DFT results

Q: What does ωB97M-V//PBE0-D3(BJ) give for the gas-phase reaction SiMe3(OEt) + H2O → SiMe2(OH)(OEt) + CH4?
A: The reaction enthalpy at 298 K is -113.1 kJ/mol, the Gibbs energy of reaction at 298 K and 1 bar is -111 kJ/mol, the Gibbs energy of reaction at 500 K and 1 bar is -109 kJ/mol and the Gibbs energy of reaction at 700 K and 1 bar is -108 kJ/mol.

Task: estimate the ωB97X-D3(BJ) result for an intermediate of the gas-phase ligand exchange CoCl2 + Al(CH3)3 → Co(CH3)Cl + Al(CH3)2Cl (quartet, with both the old and the new bonds).
Answer: Co-Cl distance (bond that the reaction breaks) 2.39 Å, Co-Cl Mayer bond order (bond that the reaction breaks) 0.49, Al-C distance (bond that the reaction breaks) 2.04 Å, Al-C Mayer bond order (bond that the reaction breaks) 0.75, Co-C distance (bond that the reaction forms) 2.29 Å and Co-C Mayer bond order (bond that the reaction forms) 0.40

Task: estimate the scalar-relativistic PBE0 result for an isolated neutral Te–Hf atom pair (energies in the center-of-mass system, collision at zero impact parameter, lowest state found) (remark: not checked against measurements).
Answer: distance of closest approach (at 300 eV) 0.991 Å, distance of closest approach (at 1000 eV) 0.740 Å and distance of closest approach (at 3000 eV) 0.546 Å

Task: estimate the CCSD(T)//ωB97X-D3(BJ) result for the gas-phase dissociative ionization e⁻ + Sb(OMe)3 → Sb(OMe)2 + OCH3⁺ (rearranged) + 2 e⁻ (remark: not checked against measurements).
Answer: thermochemical threshold energy at 0 K 10.50 eV

Task: estimate the r2SCAN on r2SCAN+rVV10 geometries result for a C atom (in C2H5; bonded to 3 H and C; one of 2 alike) of the adsorbed product of the step ZnEt* → Zn* + Et* (earlier: ZnEt2 dissociates at its bond to Et) on pristine iridium (111) substrate (adsorbed at an areal density of 0.98/nm²) (remark: the product may have lower forms).
Answer: Bader charge of C (ground state) -0.01 e, Bader charge of C (with the core hole, counting its charge) -1.13 e and adsorbate's gain of Bader electrons with the core hole (which overstates the charge transfer) 0.57

Task: estimate the DFT (LDA) result for wurtzite AlN doped with Hf (6.25% of cation sites), charge-compensated by cation vacancies (2.08% of cation sites) (film orientation (0001), -2% biaxial strain, Al44Hf3N48 simulation cell, one quasi-random structure) (remark: not checked against measurements).
Answer: static permittivity perpendicular to c (at fixed strain) 8.42 and static permittivity along c (at fixed strain) 10.04

Q: What does r2SCAN+rVV10 give for Zr(NEtMe)4 adsorbed on bare NiSi(010), in the setting Pnma, whose b is the shortest axis (intact molecule, surface coverage 0.44 nm^-2) (remark: not checked against measurements; partly dissociated, with a bond stretched by over 18%; the thin slab distorts; the surface is metastable, as it has a lower form)?
A: The adsorption energy (negative if bound) is -3.59 eV.

Task: estimate the rev-vdW-DF2//r2SCAN+rVV10 result for the reaction Ru(tmm)(CO)3 → Ru(tmm)(CO)2* + CO* (Ru(tmm)(CO)3 = tricarbonyl(trimethylenemethane)ruthenium) at a full inhibitor layer of aniline (bound by aniline → C6H6N* + ½ H2; 1.9 per nm²), less one molecule per cell, on clean (0001) surface of ruthenium (cell footprint 1.57 nm²) (remark: not checked against measurements).
Answer: transition-state energy (relative to the separated reactants) -3.33 eV, activation barrier (from the adsorbed state) 0.06 eV, shift of the transition-state energy by the inhibitor (inhibited less uninhibited surface, each at its best site) 0.00 eV and reaction energy (from the separated reactants to the adsorbed products) -3.57 eV

Task: estimate the r2SCAN+rVV10 result for a 2-atom Cu cluster on hydroxylated monoclinic HfO2(-111), with 2.3 terminal OH and 2.3 bridging OH per nm² (lowest-energy structure found, unreacted with the surface) (remark: this method missed its lab check).
Answer: binding energy per atom against isolated adatoms (positive if bound) 1.09 eV, energy to detach one atom as an isolated adatom 2.17 eV, energy per atom relative to the bulk metal 1.63 eV and binding energy per atom against free atoms (positive if bound) 2.51 eV

Task: estimate the r2SCAN with semicore states result for an In atom (bonded to 6 O at 2.12 to 2.28 Å) (the lower in coupling of 2 such) in a-InGaO (In:Ga = 2:1) (undefected host, quenched structure no. 1) (remark: such values missed their lab check, which had only other elements; a learned potential made the glass; the sign means little, as η is near 1).
Answer: quadrupole coupling C_Q of ¹¹⁵In -71 MHz

Task: estimate the LC-ωPBE-D3(BJ)/SMD//B3LYP-D4 result for the aqueous cleavage of the Si-Si bond of Si(SiH3)(CH3)(OH)-SiH3 (a cluster model of silicon with carbon) by water (3 further explicit waters, in pure water, an alternative to the lowest path found, direct path with no adduct) (remark: this method missed its lab check).
Answer: Gibbs energy barrier at 25 °C (largest rise from the reactants or any minimum reached first) 122.7 kJ/mol

Task: estimate the DFT-HSE06 result for O vacancy in the vicinity of the a-Al2O3/a-HfO2 interface (interface 2, depth 0.5 Å into a-HfO2, CN(Al) = 1, CN(Hf) = 3) (remark: one site in one model; a metastable level; this method missed its lab check; includes rebonding).
Answer: vertical level above valence band of amorphous HfO2 (charge -1 to 0) 3.27 eV, relaxation energy after the vertical transition (charge -1 to 0) 1.55 eV and mass-weighted displacement ΔQ between the charge states (0/-1) 10.4 amu^½ Å

Task: estimate the r2SCAN on PBEsol geometries result for randomly placed H atoms on N sites in TiN (Fm-3m) (2.9 per 100 lattice sites, or 6% of the N sites).
Answer: density of states at the Fermi level 0.39 states/(eV atom)

Q: What does r2SCAN+rVV10 give for the reaction Ge (adatom) + Si (top layer) → Ge (top layer) + Si (adatom) (an adatom's exchange into the top layer) on biaxially strained (+1.5%) clean Si(001)-(2×1) (cell cross-section 2.44 nm² parallel to the surface) (remark: not checked against measurements; a bare dimer is flat rather than buckled in some state; a spin crossing wasn't calculated; its electronic state is in doubt; on this stretched face a flat dimer may be lower)?
A: The activation barrier (from an intermediate) is 1.37 eV, the reverse barrier is 1.08 eV and the overall barrier (largest rise from any state to a later one) is 1.37 eV.

Task: estimate the r2SCAN+rVV10 result for the reaction O-H* + Hf(NEtMe)4 → O-Hf(NEtMe)3* + HNEtMe (first ligand exchange) on Ge(100)-(2×1):OH,H with one OH and one H per dimer and the OH groups aligned along one side of the row (cell cross-section 1.28 nm² parallel to the surface) (remark: this method missed its lab check on barriers; no saddle was found; the barrier from the intact adsorbed state is unknown).
Answer: activation barrier (from the start of the path) 0.00 eV and overall barrier (largest rise from any state to a later one, desorption included) 0.70 eV

Task: estimate the PBEsol (partly with r2SCAN force constants) + T-matrix and Boltzmann transport result for interstitial H in wurtzite BeO (P63mc) (charge -1, no free-carrier scattering, 1e20 defects/cm³) (remark: the same calculation in r2SCAN missed its lab check on dopants that give free carriers; the defect's scattering is probably a little low).
Answer: mean phonon-defect scattering rate from the force-constant change alone (3 THz) 0.63 ns⁻¹, mean phonon-defect scattering rate from the force-constant change alone (4 THz) 1.9 ns⁻¹, mean phonon-defect scattering rate from the force-constant change alone (6 THz) 9.3 ns⁻¹, mean phonon-defect scattering rate from the force-constant change alone (8 THz) 36 ns⁻¹, mean phonon-defect scattering rate from the force-constant change alone (12 THz) 120 ns⁻¹ and mean phonon-defect scattering rate from the force-constant change alone (16 THz) 110 ns⁻¹

Q: What does PBE0-D3(BJ) on r2SCAN+rVV10 geometries give for the reaction Si-Si + NH3 → Si-NH2 + H-Si of one molecule with one Si-Si bond in hydrogenated amorphous Si network (H12Si108) in which 10% of the atoms are H (at one representative 2.36 Å bond, attacked Si coordinated to 4 Si, leaving Si coordinated to 4 Si at 88°, 102° and 111° to that bond) (remark: a learned potential made the glass; a higher saddle may lie on the way)?
A: The calculated gap of the cell at Γ (at the transition state) is 2.23 eV.

Q: What does rev-vdW-DF2//r2SCAN+rVV10 give for B2H6 adsorbed on non-crystalline SiO2 after drying, with strained, exposed Si atoms and 1.4 free OH per square nanometre (intact molecule, surface coverage 0.69 nm^-2) (remark: the same calculation in r2SCAN+rVV10 missed its lab check; one small patch, and a learned potential made the glass; the surface is metastable, as it has a lower form)?
A: The adsorption energy (negative if bound) is -0.39 eV.

Q: What does HSE06 ΔSCF on r2SCAN+rVV10 geometries give for a C atom (bonded to H and 2 C, and to N of the surface; C-C 1.55 to 1.57 Å, C-surface N 1.49 Å) of intact adsorbed aniline on bare β-Si3N4(0001) (coverage 0.67 per nm²) (remark: not checked against measurements; the surface is metastable, as it has a lower form)?
A: The core-level C 1s binding-energy shift (relative to C bonded to H and 2 C in gaseous aniline, 1.39 and 1.39 Å from its heavy neighbours) is 2.03 eV.

Task: estimate the transition-state theory on optB88-vdW//r2SCAN+rVV10 result for the reaction Ru(chd)(CO)3 → Ru(chd)(CO)2* + CO (Ru(chd)(CO)3 = tricarbonyl(1,3-cyclohexadiene)ruthenium) on model native oxide of Cu: Cu2O(100), bridging OH coverage 5.6 per nm² (surface cell area 1.43 nm², p = 10 Pa) (remark: r2SCAN+rVV10 missed its lab check on sticking probabilities).
Answer: log10 of the net rate per site in s⁻¹, ignoring competing reactions (150 °C) -6.9, log10 of the net rate per site in s⁻¹, ignoring competing reactions (250 °C) -5.9, log10 of the net rate per site in s⁻¹, ignoring competing reactions (350 °C) -5.2 and log10 of the net rate per site in s⁻¹, ignoring competing reactions (450 °C) -4.6

Task: estimate the r2SCAN + a Boltzmann size-effect model result for fluorite-type AuGa2 (single-crystalline, (001) top surface, I ∥ [110], specularity parameter p = 0 at all surfaces) (remark: not checked against measurements; its bulk resistivity comes from a calculation that missed its lab check).
Answer: thin-film resistivity at 295 K (5 nm thick) 19.7 μΩ cm, thin-film resistivity at 295 K (10 nm thick) 15.4 μΩ cm and thin-film resistivity at 295 K (20 nm thick) 12.8 μΩ cm

Q: What does PBEsol on rescaled r2SCAN geometries give for a free-standing 3.1 nm thick (100) film of Au (Fm-3m) (15 atomic layers, 300 K, current along [011]) (remark: not checked against measurements)?
A: The ballistic conductance per width (Fermi level shifted by -0.2 eV) is 34.5 G₀/nm, the ballistic conductance per width (Fermi level shifted by -0.1 eV) is 34.5 G₀/nm, the ballistic conductance per width (Fermi level shifted by +0.1 eV) is 35.4 G₀/nm and the ballistic conductance per width (Fermi level shifted by +0.2 eV) is 36.2 G₀/nm.

Q: What does ωB97M-V//ωB97X-D3(BJ) give for the gas-phase dissociative ionization e⁻ + TaEt → Ta + C2H5⁺ + 2 e⁻ (remark: not checked against measurements; an atom's spin-orbit lowering may be too small)?
A: The thermochemical threshold energy at 0 K is 10.25 eV.

Q: What does rev-vdW-DF2 give for Na adatom on a free-standing 1H-NbS2 monolayer with a V_S2 column vacancy (top and bottom S of the same column missing) (remark: not checked against measurements; a trap on the path costs more to leave)?
A: The barrier to pass through the sheet from where it lands is 2.95 eV.